ωB97M-V//ωB97X-D3(BJ) run on the gas-phase dissociative ionization e⁻ + SiMe(NEt2) → Si(NEt2)⁺ + CH3 + 2 e⁻ (remark: not checked against measurements) finished: E_th (thermochemical, 0 K) = 9.05 eV
r2SCAN-D4//ωB97X-D3(BJ) run on the gas-phase dissociative ionization e⁻ + AlMe2(NEtMe) → AlMe(NEtMe)⁺ + CH3 + 2 e⁻ (remark: not checked against measurements) finished: E_th (thermochemical, 0 K) = 9.24 eV
ωB97M-V//ωB97X-D3(BJ) run on the gas-phase dissociative electron attachment e⁻ + LaBr3 → LaBr2⁻ + Br (remark: not checked against measurements) finished: E_th (thermochemical, 0 K) = 3.28 eV
PBE0-D3(BJ)//ωB97X-D3(BJ) run on dissociative electron ionisation of an isolated TeCl3 molecule giving neutral TeCl2, Cl⁺ and 2 outgoing electrons (remark: not checked against measurements) finished: E_th (thermochemical, 0 K) = 14.73 eV
PBE0-D3(BJ)//ωB97X-D3(BJ) run on the gas-phase dissociative electron attachment e⁻ + AlMe → Al⁻ + CH3 (remark: not checked against measurements) finished: E_th (thermochemical, 0 K) = 2.43 eV
B2GP-PLYP-D3(BJ)//ωB97X-D3(BJ) run on gas-phase dissociative ionization e⁻ + Mo(C2Me2)(CO)4 → Mo(C2Me2)(CO)3 + CO⁺ + 2 e⁻, C2Me2: 2-butyne (remark: not checked against measurements) finished: E_th (thermochemical, 0 K) = 15.80 eV
PBE0-D3(BJ)//ωB97X-D3(BJ) run on the gas-phase dissociative electron attachment e⁻ + Hf(OMe)4(NHMe2) → Hf(OMe)4⁻ + HNMe2 (remark: not checked against measurements) finished: E_th (thermochemical, 0 K) = 1.41 eV
B2GP-PLYP-D3(BJ)//ωB97X-D3(BJ) run on dissociative electron ionisation of an isolated BCl2(PH3) molecule into BCl2⁺, neutral PH3 and 2 outgoing electrons (remark: not checked against measurements) finished: E_th (thermochemical, 0 K) = 8.17 eV
B2GP-PLYP-D3(BJ)//ωB97X-D3(BJ) run on gas-phase dissociative ionization e⁻ + SiCl2(OEt) → SiCl2 + OEt⁺ (rearranged) + 2 e⁻ (remark: not checked against measurements) finished: E_th (thermochemical, 0 K) = 9.40 eV
B2GP-PLYP-D3(BJ)//ωB97X-D3(BJ) run on gas-phase dissociative electron attachment e⁻ + ZnEt(OMe) → ZnEt⁻ + OCH3 (remark: not checked against measurements) finished: E_th (thermochemical, 0 K) = 2.94 eV
r2SCAN-D4//ωB97X-D3(BJ) run on dissociative electron ionisation of an isolated Si2HCl5 molecule giving neutral SiHCl2SiCl2, Cl⁺ and 2 outgoing electrons, parent molecule: pentachlorodisilane (remark: not checked against measurements) finished: E_th (thermochemical, 0 K) = 17.50 eV
B2GP-PLYP-D3(BJ)//ωB97X-D3(BJ) run on gas-phase ion-pair formation e⁻ + SnCl3(OtBu) → SnCl3⁻ + OtBu⁺ (rearranged) + e⁻ (remark: not checked against measurements) finished: E_th (thermochemical, 0 K) = 4.96 eV